Calculated properties

Compound & Symmetry & Case & measured & Functional & Remark & Result \\
\hline
zinc-blende ZnSe & - & -1.5% [001] uniaxial strain & unstrained ZnSe (F-43m): refractive index = 2.4 (at 2500 nm); unstrained ZnSe (zincblende, F-43m): electronic permittivity = 6.2 (300 K) & SOGGA & doubtful & ε∞ (isotropic average) 7.420; orientationally averaged refractive index in the long-wavelength limit 2.724 \\
AlPt₂ZrCa & I4̄m2 & - & - & HSE06 & doubtful: it includes the strain energy of another functional's geometry & formation energy per atom -1.02 eV atom⁻¹ \\
B7N5P2 & I-4m2 & - & - & CAM-B3LYP & doubtful: the k-mesh, or the interpolation on it, may be too coarse & calculated minimum direct energy gap 7.394 eV \\
RuCo2Al3 & P4/mmm & - & - & PBEsol & - & DOS within ~0.2 eV of EF 0.456 states/eV per atom; G_Hill 123.9 GPa; VRH Young's modulus 308.1 GPa; single-crystal elastic constant C11 331.5 GPa; single-crystal elastic constant C12 129.3 GPa; single-crystal elastic constant C13 131.4 GPa \\
SnAgCd₂ & F4̄3m & - & - & r2SCAN & - & formation energy per atom 0.17 eV atom⁻¹ \\
La2AuO2 & I4/mmm & - & - & PBEsol & without LO-TO splitting & highest phonon wavenumber at q = 0 (without LO–TO splitting) 432 1/cm \\
AlNb₂ & Fmmm & - & AlNb2 (P42/mnm): resistivity = 135 μΩ cm (293 K) & PBEsol & - & electrical resistivity at 300 K 21.6 μΩ·cm \\
Al₃Co₆Cr₂V & Immm & - & - & r2SCAN & - & crystallographic density Dx 7.091 g cm⁻³; mean nearest-neighbour (NN) spacing 2.445 Å; unit cell dimension a 4.017 Å; lattice constant b 5.702 Å; c lattice constant 12.05 Å; average distance from Cr to its 8 nearest neighbors 2.477 Å \\
V₂Rb₂BrCl₅ & Amm2 & - & - & LDA & not the ground state; doubtful & net spin moment 0.45 μB per atom \\
GeSbTe3 & R-3 & - & - & SevenNet-l3i5+D3(BJ) (machine-learned potential) & - & lowest zone-center optical phonon frequency (negative if imaginary) 38.76 1/cm \\
NbV₃ & P4/mmm & - & - & LDA & - & calculated E_gap 0.00 eV \\
Ba₂As & I4/mmm & - & - & HSE06 & - & DOS within ~0.2 eV of EF 0.378 states/eV per atom \\
W₃Ti₂Ta & P4/mmm & - & - & HSE06 & without LO-TO splitting & highest phonon wavenumber at q = 0 (without LO–TO splitting) 259 1/cm \\
Mg2Rh & C2/m & - & - & SevenNet-l3i5 (machine-learned potential) & - & V/N 17.1 A^3/atom \\
CsYSeTe & R3m & - & - & PBEsol & without LO-TO splitting & highest phonon wavenumber at q = 0 (without LO–TO splitting) 191 1/cm \\
La4Ti2MgZnN2 & I4/mmm & - & - & HISS & - & net spin moment 0.30 μB per atom \\